Simulation summary

HSE run on vacant O site with 2 additional H near the a-SiO2/a-InGaZnO4 interface (model #2), 1.8 Å from interface 2 on the amorphous SiO2 side (remark: one site in one model; the passivant doesn't stay bonded at the defect; binding against interstitial H probably comes from the glass's unlike sites, not an attraction; its depth differs with its charge; not checked against measurements) finished: binding energy (positive if bound) relative to 2 separate atoms of interstitial H 5.0 Å into the amorphous SiO2, Fermi level at mid-gap of amorphous InGaZnO4 = 0.59 eV